When the gas-phase dissociative ionization e⁻ + InH2(NHMe) → InH2⁺ + NHMe + 2 e⁻ is calculated with PBE0-D3(BJ)//ωB97X-D3(BJ) (remark: not checked against measurements), the thermochemical threshold energy at 0 K is 9.53 eV.
We ran HSE06 on r2SCAN geometries on β-Ga2O3 (C2/m) with Lu on 8.33% of the Ga sites (3.2×10²¹ cm⁻³) (periodic array of neutral dopants, site beside 6 O, at the undoped r2SCAN lattice, no spin-orbit coupling) (remark: not checked against measurements) and found that its dopant scattering potential for electrons (rms matrix element times cell volume, between states 0.87 Å⁻¹ apart and 1.74 eV from the band edge) is 24 eV Å³.